At the the study of a defect (r2SCAN, against HSE06's band edges) level, a substitutional Pt impurity at the Ag site in Ag2CuAsO4 (P1, triclinic) shows a defect's formation energy in mid-gap, under the growth that favours it of 1.51 eV. At the the study of a defect (r2SCAN, against HSE06's band edges) level, a substitutional In impurity at the Si site in Zn2SnSiP4 (I-4, tetragonal) shows a defect's formation energy in mid-gap, under the growth that favours it of 0.33 eV and a defect's formation energy in mid-gap on its cheapest site, under the growth that favours it of 0.33 eV. At the the study of a defect (r2SCAN, against HSE06's band edges, with one trapped carrier's self-interaction removed) level, a substitutional B impurity at the Si site in TiSiO4 (F-43m, cubic) shows a defect's formation energy in mid-gap, under the growth that favours it of 0.84 eV. At the the study of a defect (r2SCAN, against HSE06's band edges, with one trapped carrier's self-interaction removed) level, interstitial Mg in SrCa3O4 (Pm-3m) shows a defect's formation energy in mid-gap, under the growth that favours it of 1.81 eV and an interstitial's formation energy in mid-gap, from its element of 1.70 eV. At the the study of a defect (r2SCAN+rVV10, against HSE06's band edges) level, a substitutional Cl impurity at the Se site in CdZn4Te4Se (Imm2, orthorhombic) shows a defect's formation energy in mid-gap, under the growth that favours it of 0.63 eV and a defect's formation energy in mid-gap on its cheapest site, under the growth that favours it of 0.63 eV. According to the study of a defect (r2SCAN, against HSE06's band edges), a substitutional Co impurity at the Si site in δ′-SrSiO3 has a defect's formation energy in mid-gap, under the growth that favours it of 0.48 eV. At the the study of a defect (r2SCAN, against HSE06's band edges, with one trapped carrier's self-interaction removed) level, an interstitial Na atom in Ca3Al3SbSi2O14 (P321, trigonal) shows a defect's formation energy in mid-gap, under the growth that favours it of 1.53 eV and an interstitial's formation energy in mid-gap, from its element of -0.21 eV. According to the study of a defect (r2SCAN, against HSE06's band edges), an interstitial Na atom in wurtzite ZnS has a defect's formation energy in mid-gap, under the growth that favours it of 0.92 eV and an interstitial's formation energy in mid-gap, from its element of -0.10 eV.